Simulation summary

## unsupported (001) nanosheet comprising 6 cationic layers of orthorhombic Pca21-Hf0.5Zr0.5O2, polar axis c, Hf and Zr in alternate planes, with 2 × (F⁻ added on the positive face and O replaced by F on the negative face) per 26 Å² cell, faces named by its polarization as cut
HSE06 on r2SCAN+rVV10 geometries results
remark: not checked against measurements; the film left that phase as it relaxed, and what it became depends on the search; the k-mesh can miss a band edge
IE (positive polar face): 8.39 eV
ionization potential (IP) of the negative polar face: 8.38 eV
EA (positive polar face): 2.98 eV
electron affinity (negative polarization face): 2.98 eV
calculated bandgap (counting any surface states): 5.4 eV

## unsupported (112) nanosheet comprising 6 cationic layers of t-ZrO2 (P42/nmc), indexed with a = 3.6 Å, b = 3.6 Å, c = 5.2 Å, no adsorbates, symmetry imposed
HSE06 on r2SCAN+rVV10 geometries results
remark: this method missed its lab check; keeps its phase only while its symmetry is held; the k-mesh can miss a band edge
bulk-referenced ionization potential (average of the two surfaces): 6.95 eV

## isolated slab with 6 metal-atom layers built from bulk P21/c HfO2 in the (010) orientation, +1.5% in-plane biaxial strain, unpassivated
HSE06 on r2SCAN+rVV10 geometries results
remark: this method missed its lab check; the k-mesh can miss a band edge
bulk-referenced ionization potential (average of the two surfaces): 8.95 eV